Simulation summary

Formula & Case & Theory & Remark & Vacuum level offset between the modified and unmodified surfaces (modified minus unmodified), referenced to the bulk-like region of the slab [eV] \\
\hline
4H-SiC(0001), with one H on each top Si atom, after adsorbing 12.2 H per nm² & cell area 0.98 nm² & HSE06//r2SCAN+rVV10 & a rebuilt layer, which a real surface needn't reach; on the hexagonally stacked one of this polytype's two terraces; r2SCAN+rVV10 missed its lab check on level shifts & -0.31 \\
initially bare rutile TiO2(110), after replacing 7.8 O per nm² by 2 Cl each & 1.15 nm² cell & RPBE//r2SCAN+rVV10 & a rebuilt layer, which a real surface needn't reach; sensitive to the slab's thickness & 1.39 \\
slab of Si$_{0.5}$Ge$_{0.5}$(100)-(2×1) with each dimer atom's dangling bond saturated by one H and a further 3.3 O atoms adsorbed per nm² & cell area 1.23 nm² & r2SCAN+rVV10 & a rebuilt layer, which a real surface needn't reach; one random arrangement of the alloy; this method missed its lab check on level shifts & 0.06 \\
hydroxylated wurtzite ZnO(0001) (5.6 bridging OH/nm²) with 1.8 OH/nm² exchanged for Cl & cell area 1.08 nm² & HSE06//r2SCAN+rVV10 & a rebuilt layer, which a real surface needn't reach; the polar slab has an unscreened field & 1.45 \\